DFT results

Crystal & Space group & Functional & Result \\
\hline
Pd2Hg5 & P4/mbm & DFT-r2SCAN & plasma frequency 5.29 eV; root mean square (RMS) electron velocity on the Fermi surface 7.04 ×10⁵ m/s; ρλ 13.8 ×10⁻¹⁶ Ω m²; smallest principal plasma frequency 5.28 eV; maximum plasma frequency 5.29 eV; ρ$_{0λ}$ along the best axis 12.2 ×10⁻¹⁶ Ω m² \\
tetragonal Pd$_{4}$Pt$_{4}$Te & I4/mmm, no. 139 & DFT-r2SCAN & plasma frequency 4.49 eV; root mean square (RMS) electron velocity on the Fermi surface 3.78 ×10⁵ m/s; ρλ 10.2 ×10⁻¹⁶ Ω m²; smallest principal plasma frequency 4.18 eV; maximum plasma frequency 5.05 eV; ρ$_{0λ}$ along the best axis 7.90 ×10⁻¹⁶ Ω m² \\
tetragonal Co$_{3}$MnN$_{4}$ & I$\bar{4}$2m, no. 121 & DFT-r2SCAN & plasma frequency 2.44 eV; root mean square (RMS) electron velocity on the Fermi surface 2.74 ×10⁵ m/s; ρλ 24.3 ×10⁻¹⁶ Ω m²; smallest principal plasma frequency 2.27 eV; maximum plasma frequency 2.52 eV; ρ$_{0λ}$ along the best axis 23.4 ×10⁻¹⁶ Ω m² \\
tetragonal Zr$_{4}$RuZn$_{3}$ & P4/mmm, no. 123 & DFT-r2SCAN & plasma frequency 2.20 eV; root mean square (RMS) electron velocity on the Fermi surface 3.47 ×10⁵ m/s; ρλ 36.8 ×10⁻¹⁶ Ω m² \\
tetragonal La$_{4}$RhAg$_{3}$ & P4/mmm, no. 123 & DFT-r2SCAN & plasma frequency 3.93 eV; root mean square (RMS) electron velocity on the Fermi surface 4.29 ×10⁵ m/s; ρλ 14.7 ×10⁻¹⁶ Ω m²; smallest principal plasma frequency 3.84 eV; maximum plasma frequency 3.97 eV; ρ$_{0λ}$ along the best axis 14.0 ×10⁻¹⁶ Ω m² \\
Ca6Al2N & I4/mmm & DFT-r2SCAN & plasma frequency 3.42 eV; root mean square (RMS) electron velocity on the Fermi surface 4.22 ×10⁵ m/s; ρλ 20.3 ×10⁻¹⁶ Ω m²; smallest principal plasma frequency 3.16 eV; maximum plasma frequency 3.54 eV; ρ$_{0λ}$ along the best axis 18.6 ×10⁻¹⁶ Ω m² \\
monoclinic La$_{6}$As$_{5}$F & C2/m, no. 12 & r²SCAN+rVV10 & plasma frequency 3.13 eV; root mean square (RMS) electron velocity on the Fermi surface 5.82 ×10⁵ m/s; ρλ 29.6 ×10⁻¹⁶ Ω m²; smallest principal plasma frequency 2.93 eV; maximum plasma frequency 3.26 eV; ρ$_{0λ}$ along the best axis 27.3 ×10⁻¹⁶ Ω m² \\
Fe6 Sn6 Tm1 & P6/mmm, hexagonal & DFT-r2SCAN & plasma frequency 2.41 eV; root mean square (RMS) electron velocity on the Fermi surface 2.97 ×10⁵ m/s; ρλ 27.1 ×10⁻¹⁶ Ω m²; smallest principal plasma frequency 2.23 eV; maximum plasma frequency 2.74 eV; ρ$_{0λ}$ along the best axis 25.0 ×10⁻¹⁶ Ω m² \\